First-principles data

According to r²SCAN, the CuNi₃(001) surface [I4/mmm, #139] has a surface energy per unit area of 2.36 J/m^2.
At the r²SCAN level, the chi-Co₃W(202̄1) surface shows a surface energy per unit area of 2.99 J/m^2.
At the r²SCAN level, the VCrMgO₄(121) surface [Imma, #74] (remark: may be polar) shows a surface energy per unit area of 1.79 J/m^2.
According to r²SCAN, the CrTa₂B₂(221) surface [P4/mbm, #127] (no spin) has a surface energy per unit area of 3.93 J/m^2.
According to r²SCAN, the (111) facet of Tl-1201 (CuSr₂TlO₅) has a surface energy per unit area of 0.87 J/m^2.
According to r²SCAN, the (01-12) surface of Zr3TiFe8 [R3m] has a surface energy per unit area of 2.45 J/m^2.
According to r²SCAN, the Co₉Ge₄B₂(321) surface [I4̄2m, #121] has a surface energy per unit area of 1.89 J/m^2.
According to r²SCAN, the GaCo₃Nb₂(0001) surface [P6₃/mmc, #194] has a surface energy per unit area of 2.39 J/m^2.
According to r²SCAN, the chalcopyrite cadmium tin phosphide(102) surface [I4̄2d, #122] has a surface energy per unit area of 0.73 J/m^2.
At the r²SCAN level, the (112) surface of BaSO4 [I41/amd] shows a surface energy per unit area of 0.42 J/m^2.
At the r²SCAN level, the V₂SiO₅(112) surface [I4₁/amd, #141] shows a surface energy per unit area of 1.55 J/m^2.
According to r²SCAN, the Ru₅Zr₂Si₃(061) surface [Cmc2₁, #36] has a surface energy per unit area of 2.36 J/m^2.
At the r²SCAN level, the (001) facet of α-potassium tetrafluoroargentate(II) shows a surface energy per unit area of 0.26 J/m^2.
According to r²SCAN, the Cr₃GeC(130) surface [Cmcm, #63] has a surface energy per unit area of 1.51 J/m^2.
According to r²SCAN, the IrNi₄(110) surface [I4/m, #87] has a surface energy per unit area of 2.54 J/m^2.
According to r²SCAN, the AuScGe(202̄3) surface [P6₃mc, #186] has a surface energy per unit area of 1.35 J/m^2.
According to r²SCAN, the B2 AuMg(221) surface [Pm3̄m, #221] has a surface energy per unit area of 1.03 J/m^2.
At the r²SCAN level, the Al₃FeSc₄(211) surface [Im3̄m, #229] shows a surface energy per unit area of 1.60 J/m^2.
At the r²SCAN level, the Rh₃Mg₃Ge(112̄0) surface [R3̄m, #166] shows a surface energy per unit area of 1.50 J/m^2.
According to r2SCAN+rVV10, the HfSr₂S₄(021) surface [Pbam, #55] has a surface energy per unit area of 0.66 J/m^2.
At the r²SCAN level, the Ga₅Sc₃O₁₂(100) surface [Ia3̄d, #230] shows a surface energy per unit area of 1.51 J/m^2.
According to r2SCAN+rVV10, the (211) facet of cubic diamond (carbon) has a surface energy per unit area of 5.37 J/m^2. When C (diamond, Fd-3m) is measured, the surface energy is 5 J/m² (freshly cleaved, rounded value).
According to r²SCAN, the CoLu₄Ge₈(102) surface [Pmm2, #25] (no spin) has a surface energy per unit area of 1.18 J/m^2.
According to r2SCAN+rVV10, the alpha-silicon nitride(213̄0) surface [P31c, #159] (remark: may be polar) has a surface energy per unit area of 3.17 J/m^2. Experimentally, Si3N4 (phase not stated) has a mean surface energy of 1.8 J/m² (powder, clean, not oxidised).
According to r2SCAN+rVV10, the (101) surface of chalcopyrite CdSiAs2 [I-42d] has a surface energy per unit area of 0.90 J/m^2.
At the r²SCAN level, the NaCl-type potassium hydride(110) surface shows a surface energy per unit area of 0.27 J/m^2.
At the r²SCAN level, the MoCaSr₂O₆(101̄) surface [P2₁/c, #14] shows a surface energy per unit area of 1.07 J/m^2.
At the r²SCAN level, the CoMo₂B₂(010) surface [Immm, #71] (no spin) shows a surface energy per unit area of 3.42 J/m^2.
At the r²SCAN level, the Sn₂CuCoHf₂(101̄3) surface [P3m1, #156] (no spin) shows a surface energy per unit area of 1.79 J/m^2.
According to r2SCAN+rVV10, the InBiO₄(111̄) surface [P2/c, #13] has a surface energy per unit area of 1.35 J/m^2.
According to r²SCAN, the (201) surface of Zr3Te4 [Cmmm] (remark: perhaps lowered by a distortion) has a surface energy per unit area of 0.36 J/m^2.
According to r²SCAN, the (100) facet of Co₂Ge (dicobalt germanide) [Pnma, #62] has a surface energy per unit area of 1.44 J/m^2.